Calculated properties

We ran r2SCAN on hexagonal gallium(III) phosphide (under biaxial strain of -1.5% in the (0001) plane) and found that its electron effective mass is 0.32 electron masses. In experiments on unstrained GaP (F-43m), the electron mass is 0.35 m_e (298 K).
When ordered In0.5Al0.5Sb in P-4m2 (+1% axial strain along [100] at fixed cross-section) is calculated with PBE+D3(BJ), the electron effective mass is 0.03 electron masses.
When perovskite barium tin oxide (uniaxial [001] strain of -1%) is calculated with PBE, the electron effective mass is 0.13 electron masses. In experiments on BaSnO3 (Pm-3m), the electron mass is 0.35 m_e (film, 9e+19 carriers per cm³, La-doped, heteroepitaxial on SrTiO3, IR spectroscopy).
When ordered ZrGe0.5Si0.5O4 in I-4 (uniaxial [100] strain of -2%) is calculated with LDA (remark: doubtful), the electron effective mass is 1.60 electron masses.
When ScAlO3 (scandium aluminate) in R32 is calculated with optB86b-vdW (remark: doubtful), the electron effective mass is 1.95 electron masses.
We ran PBE on ScInGa2S6 in P-3m1 and found that its electron effective mass is 0.18 electron masses.
When AlB3N4 in P-6m2 (at 2 GPa) is calculated with rev-vdW-DF2, the electron effective mass is 0.58 electron masses.
We ran WC on Na2Mg3Te4 in P-43m and found that its electron effective mass is 0.18 electron masses.
When GaNbO4 in Cmmm is calculated with r2SCAN, the electron effective mass is 0.66 electron masses.
We ran PBEsol on PbCdSSe in Pmm2 (remark: doubtful) and found that its electron effective mass is 0.43 electron masses.
We ran PBE on ScTaO4 (scandium tantalate) in Cmmm (remark: doubtful) and found that its electron effective mass is 0.87 electron masses.
When Nb2O5 (niobium(V) oxide) in P2/m (uniaxial [010] strain of -3%) is calculated with PBEsol, the electron effective mass is 0.76 electron masses. Experimentally, unstrained Nb2O5 (phase not stated) has an electron mass of 3 m_e (density-of-states).
When KLi2AuO2 in I4mm is calculated with PBEsol+D3(BJ), the electron effective mass is 1.15 electron masses.
When KBiTi2O6 in Fm-3m (on the lattice of KBiHf2O6) is calculated with PBE, the electron effective mass is 0.31 electron masses.
When CsInP2S6 in Imm2 is calculated with mBJ, the electron effective mass is 1.00 electron masses.
We ran LDA on a freestanding sheet of BiSbSe3 (biaxially strained in plane by -1.2%) and found that its electron effective mass is 0.11 electron masses.